Calculated properties

## hexagonal rubidium silver scandium sulfide RbAgSc₂S₄ in P-6m2
RPA@r2SCAN results
formation enthalpy: -1.76 eV atom⁻¹